Simulation summary

r2SCAN-D4//ωB97X-D3(BJ) gives ion-pair production in the gas phase (e + Ge(GeH3)Cl3 → Ge(GeH3)Cl2⁺ + Cl⁻ + e) (remark: not checked against measurements) a reaction threshold energy from thermochemistry at 0 K of 7.79 eV.
DD-PBE0 on r2SCAN+rVV10 geometries gives perovskite-phase CaTiO3 with 2 scandium substituted for titanium and 1 oxygen vacancy for every 8 formula units (lowest-energy configuration found, zero stress, space group P1) (remark: not checked against measurements) a calculated energy gap of 4.75 eV.
rev-vdW-DF2 gives the reaction Rh(C2H4)2(Cp)* → Rh(C2H4)(Cp)* + C2H4* on Rh(111) (remark: a lower path, on which other bonds change too, may exist) a Rh-C bond length in the transition state (breaking bond) of 2.64 Å, an imaginary frequency of the transition state (magnitude, rigid slab) of 42 cm-1, a net QTAIM charge on the adsorbate in the transition state of 0.09 e and an E_ZPE(TS) − E_ZPE(IS) of -0.08 eV.
r2SCAN on HSE06 geometries gives a vacant Ti site (VTi) in rutile TiO2 (#136) (charge -3, spin 1/2, about C1 symmetry, nucleus: Ti with 6 O at 1.75 to 2.14 Å, 1.98 Å from the atom with the most spin) (remark: this charge is never the stable one; in a test radical the isotropic part was over 25% off the all-electron value) an A_iso(⁴⁷Ti) of 6.40 MHz and an anisotropic HFCC b(⁴⁷Ti) in A∥ = A_iso + 2b of 0.26 MHz.
LAK on r2SCAN geometries gives an O atom (bonded to 2 In and 1 Ga at 1.87 to 2.21 Å) in amorphous indium gallium zinc oxide with an atomic ratio of In:Ga:Zn = 10:1:1 (melt-quench model no. 4, without defects) (remark: such values missed their lab check; a learned potential made the glass) a ¹⁷O NMR quadrupolar coupling parameter C_Q of 5.67 MHz.
PBE0-D3(BJ)/SMD//B3LYP-D4 with 12 explicit outer waters predicts that the aqueous equilibrium [Ni(H2O)6]²⁺ + C6H5N3 ⇌ [Ni(C6H5N3)(H2O)5]²⁺ + H2O (ligand, in any protonation state: benzotriazole) (remark: the same calculation in ωB97M-V/SMD missed its lab check; the method's mean absolute error on like measurements is 2.2 log units) has a log K for binding at 25 °C of 2.0.
vdW-DF2 predicts that Ta(NtBu)(NEt2)3 adsorbed on Ru(0001), with a full layer of H in fcc hollows (adsorbed without dissociation, 0.63/nm²) (remark: not checked against measurements; at best metastable, as a reacted form is lower in r2SCAN+rVV10) has an adsorption energy (negative if bound) of -0.97 eV.
transition-state theory on RPBE with r2SCAN+rVV10's prefactor predicts that a single Au self-adatom on Au(111) under 1.5% biaxial compression (remark: not checked against measurements) has a site-to-site jump frequency per path along the easiest direction at 25 °C of 3e+10 s⁻¹ and a site-to-site jump frequency per path along the easiest direction at 100 °C of 6.4e+10 s⁻¹.
HSE06 predicts that interstitial O in a stack of orthorhombic Hf0.5Zr0.5O2 between W(001) electrodes with 6.0 more O per nm² (1.9 angstrom from the electrode's outer atomic plane at interface no. 1, 7.5×10¹³ per square centimetre) (remark: one site in one model; the defect moves or rebonds away from this site; not checked against measurements) has an E^f at EF of the metal electrode, vs. O2 molecules of -3.87 eV.
r2SCAN predicts that the chlorine-decorated oxygen vacancy close to the a-Al2O3/bixbyite-In2O3(001) interface (depth in a-Al2O3 = 5.2 Å, relative to interface 1) (remark: one site in one model; shallow levels aren't counted) has a stable charge state across the band gap of bixbyite In2O3 of 1 e.
r2SCAN predicts that C on the O site next to H in an interstitial position (C_O–H_i) in monoclinic HfO2 (#14) (O site with 4 Hf ligands, mean bond length 2.20 Å, net spin moment 1 μB when the charge is -2 and 0 μB when it is -3) (remark: one charge is never the lowest (negative U); the pair isn't bound at some charges; such values missed their lab check) has a ΔE_rel at q = -2, initial geometry q = -3 of 0.90 eV, a Huang–Rhys factor in charge state -2, starting from the geometry of charge state -3 of 24, an effective vibrational energy ħΩ of the charge -2 state along the -2/-3 configuration coordinate of 30 meV, a ΔE_rel at q = -3, initial geometry q = -2 of 0.93 eV, a Huang–Rhys factor in charge state -3, starting from the geometry of charge state -2 of 24 and an effective vibrational energy ħΩ of the charge -3 state along the -2/-3 configuration coordinate of 31 meV.
optB88-vdW//r2SCAN+rVV10 predicts that the reaction Ru(EtCp)(C7H8)* + H2 → RuH(C7H8)* + EtCpH on Cu2O(100) with 5.6 bridging OH per nm² (a model of copper's native oxide), carrying the product of Ru(EtCp)2 → C14H17Ru* + H* (by C-H scission, and then H2O leaves to the gas, taking the surface's OH with it) (1.43 nm² periodic slab model) (remark: not checked against measurements; the precursor's own reaction is doubtful; the reference surface relaxed to a lower form; the surface rearranged as it relaxed) has an activation energy from the adsorbed state of 1.83 eV, a transition-state energy relative to the separated reactants of 1.70 eV, a ΔE, separated reactants → adsorbed products of 1.57 eV, a net reaction energy with reactants and products at infinite separation of 2.52 eV and a ΔE_des (gaseous product) of 0.95 eV.
HISS gives Nb on the Si site (NbSi) in alpha-quartz SiO2 (#154) (total magnetic moment 2 μB for q = -1 and 1 μB for q = -2) (remark: from an extrapolated curve; such values missed their lab check) a ΔE_rel at q = -2, initial geometry q = -1 of 3.46 eV.
PBEsol ΔSCF on r2SCAN+rVV10 geometries predicts that a C atom (in C2F3O; bonded to 3 F and C) of reacted CF3COOH (split into OH (on Si) and C2F3O (on Ni and Si)) on clean NiSi(010) (Pnma setting, b the shortest axis) (coverage = 0.89/nm2) (remark: not checked against measurements; the thin slab distorts; the surface is metastable, as it has a lower form; other products may be lower) has a vacuum-referenced C 1s binding-energy shift (work function of the adsorbate-free surface added) vs. gas-phase CF3COOH (C bonded to 3 F and C) of -3.42 eV.
ωB97X-D3(BJ) predicts that gaseous Ir(C5Me5)(CO)2 (name: dicarbonyl(pentamethylcyclopentadienyl)iridium) has a zero-point energy of 6.577 eV.
LAK on r2SCAN geometries predicts that a Ga atom (bonded to 5 O; 2.69 Å from the defect) at interstitial H (charge -1; as H on metal; nearest metals In at 1.9 Å, In at 1.9 Å, Ga at 2.7 Å, Ga at 2.8 Å and Ga at 3.3 Å) in amorphous indium gallium oxide with an atomic In:Ga ratio of 1:2 (remark: such values missed their lab check; a learned potential made the glass; usually not the lowest form at this charge; the sign means little, as η is near 1) has a ⁷¹Ga C_Q of -16.5 MHz.